BiSbSe4 [P-1] was studied in vdW-DF-C09, where its average electron effective mass equals 0.18 mₑ.
Co2Al2Si [P-3m1] was studied in HSE06, where its theoretical band-gap energy equals 0.00 eV.
perovskite CsCaH3 was studied in SevenNet-0 (machine-learned potential), where its formation energy from the elements equals -0.42 eV/atom.
Within HSE06+D3(BJ), ordered Cd0.375Hg0.625O [P1, No. 1] (at 6 GPa) is found to have a theoretical band-gap energy of 1.54 eV.
RuAg2Cu3 [P3m1] (+2.4% biaxial strain in the (0001) plane, other dimensions held) was studied in r²SCAN (remark: doubtful), where its magnetic moment per atom equals 0.19 μB/atom.
Within MGGAC, N2 Zn3 [Fmmm, No. 69] (-3.6% uniaxial strain along [001]) is found to have an average DOS within approximately ±0.2 eV of the Fermi level of 0.048 states/eV per atom.
Within HSE06, As2 Cd1 Na4 [R-3m, No. 166] (-1.2% biaxial strain in the (0001) plane) is found to have a unit-cell parameter a of 5.074 angstrom, a unit cell dimension c of 26.49 angstrom, a density of 2.987 g cm⁻³, a mean nearest-neighbour distance of 2.772 angstrom, a minimum first-shell coordination distance d_min of As of 2.492 angstrom and a distance from As to its farthest first-shell neighbor of 2.492 angstrom.
N4 Ti1 W1 Zr2 [C2/m, No. 12] was studied in PET-OMat-S (machine-learned potential), where its average volume per atom equals 11.0 Å3/atom.